DFT results

1. InGaZnO4 (amorphous, low density, 5.24 g/cm³), Ga atom (neighbours O at 1.81, 1.83, 1.87 and 1.87 Å; nearest metal Ga at 3.04 Å), defect-free, quenched sample 5: r²SCAN ΔSCF (remark: not checked against measurements; a learned potential made the glass) core-electron binding energy shift ΔCEBE of Ga 2p from the Ga mean in the defect-free film 0.19 eV